## CsGaGeO4 (P6_3, hexagonal)
r²SCAN+rVV10 results
calculated band gap Eg: 4.00 eV

## RbGeBr3 (rubidium germanium tribromide) (P2_13, cubic)
r²SCAN+rVV10 results
calculated band gap Eg: 3.15 eV
experiment: RbGeBr3 (perovskite): band gap 2.74 eV